Calculated properties

Al6Se7 [P21/m] | PBEsol | mean distance from the Al site to its first shell of neighbours: 2.604 Å
Al$_{4}$CoNi$_{2}$Ti [Pm, no. 6] | PBEsol | mean distance from the Al site to its first shell of neighbours: 2.661 Å
Al$_{2}$AsN [Cm, no. 8] | r2SCAN (remark: doubtful: the result may have an error that comes from the set-up or the analysis) | mean distance from the Al site to its first shell of neighbours: 2.117 Å
Al$_{4}$Ni$_{3}$Pt [Pm, no. 6] | PBEsol | mean distance from the Al site to its first shell of neighbours: 2.519 Å
Al$_{3}$N$_{2}$P [P3m1, no. 156] | PBEsol (remark: doubtful: the result may have an error that comes from the set-up or the analysis) | mean distance from the Al site to its first shell of neighbours: 2.022 Å
AlI [C2/m, no. 12] | rev-vdW-DF2 | mean distance from the Al site to its first shell of neighbours: 2.787 Å
AlGaO3 [Cm] | PBE | mean distance from the Al site to its first shell of neighbours: 1.895 Å
Al$_{4}$NiPtRu$_{2}$ [Pm, no. 6] | PBE | mean distance from the Al site to its first shell of neighbours: 2.595 Å